## an N vacancy near the interface of amorphous Al2O3 on amorphous Si3N4, 4.1 Å into the amorphous Si3N4 from interface 2, at a site bonded to 2 Si
HISS results
remark: one site in one model; a metastable level in HSE06; its rebonding leaves an atom further out short of a bond; not converged with the cell's size; the same calculation in HSE06 missed its lab check
transition level above valence band of amorphous Si3N4 (+3/+2): 1.10 eV

## cubic BN, C substitutional on B, net magnetization 0 μB (q = +1), 1 μB (q = 0)
DD-r2SCAN results
remark: one charge is never the lowest (negative U); from an extrapolated curve; such values missed their lab check
relaxation energy (charge 0, from the geometry of charge +1): 2.37 eV
Huang Rhys factor (charge 0, from the geometry of charge +1): 28

## amorphous indium gallium zinc oxide with an atomic ratio of In:Ga:Zn = 1:2:1, O atom (bonded to 1 In and 2 Ga; 3.77 Å from the defect) at an O vacancy holding two H (charge 0; as two H on metals; the missing O was bonded to 2 Ga and 1 Zn; nearest metals Zn at 1.7 Å, Ga at 1.9 Å, Ga at 2.1 Å, Ga at 3.1 Å and Zn at 3.3 Å)
r2SCAN meta-GGA results
remark: such values missed their lab check; a learned potential made the glass
quadrupole coupling C_Q of ¹⁷O: 5.17 MHz
field-gradient asymmetry η: 0.82

## SiH₃SiH₂SiH₂ on the Si-terminated tetragonal MoSi₂(112) surface at an initial F coverage of 14.5 atoms/nm², 1.24 nm² surface supercell
rev-vdW-DF2 results
remark: the surface itself rearranges; the layer rearranges into a higher form than its reference, and a lower one may exist; the layer has a lower arrangement that the search missed; may include a further rebuilding of the surface
net Bader charge on the adsorbate: 0.33 e
work function change on adsorption: -0.74 eV
highest harmonic wavenumber of the adsorbate: 2216 cm-1

## amorphous ternary oxide containing gallium and zinc in a mole ratio of 1 to 2, O atom (bonded to 3 Zn; 3.69 Å from the defect) at interstitial H (charge -1; as a hydroxyl; nearest metals Zn at 2.5 Å, Ga at 2.5 Å, Zn at 2.6 Å, Zn at 2.7 Å and Zn at 3.0 Å)
r2SCAN meta-GGA results
remark: such values missed their lab check; a learned potential made the glass; metals trap two of the electrons, and in HSE06 such forms are almost never as stable as charge +1; includes a lasting rearrangement of the glass
quadrupole coupling C_Q of ¹⁷O: 5.06 MHz
field-gradient asymmetry η: 0.18

## a bilayer of α-In2Se3-type In2Te3 (fourfold side down) in AbBcA AbBcA stacking, sites lettered from the bottom, anions in capitals
rev-vdW-DF2 results
remark: not checked against measurements; rough, as the gap is nearly or fully closed; a layer's own planes slip at some shifts, so it may keep its form only by symmetry
electrostatic potential step (vacuum above minus below): -1358.5 mV

## Si-H bond of Si(SiH₃)(OH)₂-H, a model cluster for silicon, oxidized by aqueous H₂O₂ in the presence of F⁻, 3 additional explicit water molecules, 1 M preassociated etchant, stepwise oxidation
PBE0-D3(BJ)/SMD//B3LYP-D4 results
remark: this method missed its lab check
Gibbs energy barrier at 25 °C (largest rise from the reactants or any minimum reached first): 86.0 kJ/mol
log10 of the Eyring rate per bond in s⁻¹ (25 °C, 1 mol/L of preassociated etchant): -2.3

## Cu(cyclo[CCHCHCHCH])/Cu(111)
rev-vdW-DF2 results
remark: an adsorbate's ring lies on the surface, and has nearly left its metal
net Bader charge on the adsorbate: -0.34 e
work function change on adsorption (one adsorbate per 0.9 nm²): -0.58 eV
highest harmonic wavenumber of the adsorbate: 3108 cm-1

## bare α-Al2O3(0001), ligand transfer O* + TiF4 → O-TiF3* + F*, which hands F to a top Al atom (originally bonded to 3 O), 1.37 nm² cell
HSE06-D3(BJ)//r2SCAN+rVV10 results
remark: not checked against measurements
adsorption energy before reaction (negative if bound): -4.37 eV
reaction energy (from the separated reactants to the product): -4.42 eV

## gas-phase ligand exchange MoO2(acac)2 + AlCl3 → MoO2(acac)Cl + Al(acac)Cl2, acac: acetylacetonate
transition-state theory with Eckart tunneling on ωB97M-V//ωB97X-D3(BJ) results
remark: not checked against measurements; in ωB97M-V at 300 °C it's limited by collisions, so only an upper bound; part of the path wasn't followed, so the barrier may be higher; overstated, as the saddle lies below the reactants
log10 of the reaction probability per collision (100 °C, high-pressure limit): 0.0
log10 of the reaction probability per collision (200 °C, high-pressure limit): 0.0
log10 of the reaction probability per collision (300 °C, high-pressure limit): 0.0
log10 of the reaction probability per collision (400 °C, high-pressure limit): -0.1

## amorphous ternary oxide containing indium and zinc in a mole ratio of 1 to 2, O atom (bonded to 3 In and 1 Zn at 1.99 to 2.32 Å), pristine, quenched model 5
LAK on r2SCAN geometries results
remark: such values missed their lab check; a learned potential made the glass; the sign means little, as η is near 1
quadrupole coupling C_Q of ¹⁷O: -3.56 MHz

## tetragonal TiAlN₂ (I4₁/amd), Iᵢ diffusion, stable configuration: substitutional I on the N sublattice plus the ejected N atom
PBEsol on rescaled r2SCAN geometries results
remark: not checked against measurements; the small cell strains the interstitial, raising its energy; the small cell strains the saddle, raising its energy; a lower path may have been missed; reaching this path from the most stable site may cost more
migration barrier for diffusion in three dimensions (without zero-point energy): 4.12 eV
migration barrier for diffusion in three dimensions (with zero-point energy from r2SCAN): 4.10 eV

## GaN, Pb substitutional on Ga, charge 0, spin 1/2, about C3v symmetry, nucleus: Ga with 4 N at 1.92 to 1.95 Å, 1.92 Å from the atom with the most spin, mean of 3 alike
r2SCAN on HSE06 geometries results
remark: the isotropic part lacks core polarization; in a test radical the isotropic part was over 25% off the all-electron value
isotropic ⁶⁹Ga hyperfine coupling a: -20.0 MHz
axial ⁶⁹Ga hyperfine coupling b (A∥ = a + 2b): 0.81 MHz

## AlCl₂(H₂O)-AsH₂ + H₂O₂ reaction in water (Al–As bond oxidation, cluster model of AlAs), multistep oxidation in 1 M etchant with 3 extra explicit solvent waters
PBE0-D3(BJ)/SMD//B3LYP-D4 results
remark: this method missed its lab check; includes the metal's uptake of water; the metal may hold too few waters
Gibbs energy of the reactant complex relative to the separated reactants (25 °C): -7.4 kJ/mol
Gibbs energy of the first transition state relative to the separated reactants (H transfer, 25 °C): 24.7 kJ/mol
Gibbs energy of the first intermediate relative to the separated reactants (with the bond whole and no new group other than water on the metal, 25 °C): -42.4 kJ/mol
Gibbs energy of the second transition state relative to the separated reactants (Al-O forms, 25 °C): -7.7 kJ/mol
Gibbs energy of the second intermediate relative to the separated reactants (with the bond whole and a new group other than water on the metal, 25 °C): -28.6 kJ/mol
Gibbs energy of the third transition state relative to the separated reactants (2 H transfers, 25 °C): -5.7 kJ/mol

## GaN in the flat-layer P6_3/mmc-type hexagonal structure (planarity imposed), with Be on 4.17% and Ti on 4.17% of cation sites, zero pressure, one Ga₄₄Be₂Ti₂N₄₈ SQS
HSE06 on r2SCAN+rVV10 geometries results
remark: not checked against measurements
highest filled level relative to the wurtzite phase's (aligned at the anions): 0.53 eV
lowest empty level relative to the wurtzite phase's (aligned at the anions): -0.04 eV

## ordered Hf₀.₅Zr₀.₅O₂ (P2₁), Sc substitutional on Hf, ordered phase of the alloy, optimal growth conditions for incorporation, chemical potentials of -8.01 eV (Sc) and -9.21 eV (Hf) relative to their elemental references
r2SCAN with HSE06 band edges + a polaron self-interaction correction results
remark: not checked against measurements
formation energy with Fermi level at valence band top (charge 0): 1.57 eV

## gas-phase dissociative ionization e⁻ + Ta(CH2SiMe3)Cl4 → Ta(CH2SiMe3)Cl3 + Cl⁺ + 2 e⁻
r2SCAN-D4//ωB97X-D3(BJ) results
remark: not checked against measurements
thermochemical threshold energy at 0 K: 17.07 eV

## one iridium atom incorporated on the silicon sublattice of NiSi at 3.3 Å below the Ni/Si-terminated (010) face, crystal axes b, a, c in order of increasing length
BEEF-vdW on rescaled rev-vdW-DF2 geometries results
remark: the same calculation in rev-vdW-DF2 missed its lab check on pure metals
substitution energy (Ir taken from solid Ir, Si returned to solid Si): 1.17 eV
segregation energy (from the like site 5.0 Å deep, negative if this site is favored): -1.00 eV

## zinc-blende-type AlN alloyed with Be and Ge at cation fractions of 8.33% and 8.33%, respectively, zero pressure, one Al₄₀Be₄Ge₄N₄₈ SQS
r2SCAN+rVV10 results
volume per cation site: 20.46 Å³

## GaAs, complex of a C substitutional on As and a Te substitutional on As, charge 0, Cs symmetry, local vibrational mode: the 2nd highest of 3
RPBE at r2SCAN's lattice results
harmonic wavenumber (64-site cell, one k-point): 574 cm-1

## Si, complex of As on a lattice site and the Ni interstitial, net magnetization 0 μB (q = +1), 1 μB (q = 0)
DD-r2SCAN results
remark: the pair isn't bound at some charges; depends on the cell's size
mass-weighted displacement ΔQ between the charge states (+1/0): 0.60 amu^½ Å
largest displacement of an atom between the charge states (+1/0): 0.06 Å

## hexagonal Ru (P6₃/mmc), decohesion at a (0001) layer of rhodium atoms substituting for ruthenium, 3.95 Rh atoms/nm² (1 per 4 primitive surface cells), charge-neutral supercell, cleaved between atomic layers 2.13 Å apart
r2SCAN meta-GGA results
traction (at a rigid opening of 2.2 Å): 7.19 GPa

## wurtzite AlN (P63mc), Mg on Al's site next to Mg on Al's site, charge 0, spin 1, about Cs symmetry, nucleus: Mg with 4 N at 1.97 to 2.29 Å, part of the defect, 2.02 Å from the atom with the most spin
HSE06 hybrid DFT results
remark: the isotropic part lacks core polarization
isotropic ²⁵Mg hyperfine coupling a: 6.62 MHz
axial ²⁵Mg hyperfine coupling b (A∥ = a + 2b): -0.85 MHz

## cubic BeSe (F4̄3m), tensile axis ∥ [110], all other σij = 0
r2SCAN meta-GGA results
strain energy (at 1% tensile strain): 0.8 meV/atom
strain energy (at 2.5% tensile strain): 4.6 meV/atom
strain energy (at 5% tensile strain): 17.2 meV/atom
strain energy (at 7.5% tensile strain): 36.5 meV/atom
strain energy (at 10% tensile strain): 61.4 meV/atom
strain energy (at 12.5% tensile strain): 90.6 meV/atom

## diamond (C), complex of Be on a lattice site and Be on a lattice site, charge 0, spin 1, about C3v symmetry, nucleus: C with 4 C at 1.54 Å, 2.45 Å from the atom with the most spin, mean of 6 alike
r2SCAN on HSE06 geometries results
net spin on the atom (in its Voronoi cell): 0.028 electrons

## bare Ir(111), surface Ir atom (bonded to 9 Ir, and to Ti of the adsorbate; level with the adsorbate-free surface's top heavy atom) beside intact adsorbed Ti(OMe)4, coverage 0.98 per nm²
PBEsol ΔSCF on r2SCAN+rVV10 geometries results
remark: its lab check passed, but had no case like this
core-level Ir 4f7/2 binding energy (from the Fermi level, calibrated to one measured line): 60.41 eV
core-level Ir 4f7/2 binding-energy shift (relative to the substrate's own line): -0.40 eV

## Mo(100) + 7.6 Br/nm² (adsorbed on the bare surface), reaction HBr(g) → Br(surface) + 1/2 H2(g), surface unit cell of 0.79 nm²
RPBE//r2SCAN+rVV10 results
remark: r2SCAN+rVV10 missed its lab check; r2SCAN+rVV10's magnetism here may be an artefact
mean reaction energy (from zero up to this coverage): -1.75 eV

## orthorhombic PdSi (Pnma), freestanding 0.86 nm thick membrane with (010) surface orientation, made, thickness of 5 atomic planes
PBEsol on rescaled r2SCAN geometries results
remark: this method missed its lab check on elements' work functions
work function: 4.74 eV

## H_i in amorphous InGaZnO₄ generated with a cooling rate of 3 K/ps, 168-atom cell, configuration 6
HISS + transition-state theory with r2SCAN prefactors results
remark: a learned potential made the glass; the activation energy is too high, to judge by measurements
activation energy of the defect's diffusivity (charge +1, 100 to 400 °C): 1.46 eV
log10 of the diffusivity's Arrhenius prefactor in cm²/s (charge +1, 100 to 400 °C): -1.6

## pristine RuAl(110), ordered monolayer of the thiol C2H6S (R-SH → RS* + ½ H2, R = ethyl), 3.19 molecules/nm², 2 per cell
r2SCAN+rVV10 on rev-vdW-DF2 geometries results
remark: this kind of calculation missed its lab check; r2SCAN+rVV10's magnetism here may be an artefact; such changes were mostly too negative
change in work function on coating: -1.09 eV

## amorphous ternary oxide containing gallium and zinc in a mole ratio of 2 to 1, Ga atom (bonded to 4 O; 3.99 Å from the defect) at an O vacancy (charge 0; the missing O was bonded to 2 Ga and 1 Zn; nearest metals Ga at 1.5 Å, Ga at 1.6 Å, Zn at 3.3 Å, Ga at 3.3 Å and Ga at 3.5 Å)
r2SCAN meta-GGA results
remark: not checked against measurements; a learned potential made the glass; with the core hole its sign may differ
initial-state Ga 1s binding-energy shift (relative to its element's mean in the defect-free film): 0.10 eV
initial-state Ga 1s binding-energy shift (relative to the same atom without the defect): 0.32 eV

## a 5-atom Rh cluster on bare monoclinic WO3(001), lowest form found, unreacted with the surface
DFT (PBEsol) results
remark: the same calculation in r2SCAN+rVV10 missed its lab check
binding energy per atom against isolated adatoms (positive if bound): 0.85 eV
energy to detach one atom as an isolated adatom: 2.10 eV
energy per atom relative to the bulk metal: 1.91 eV
binding energy per atom against free atoms (positive if bound): 4.77 eV
energy to split into adsorbed clusters of 3 and 2 atoms: 3.15 eV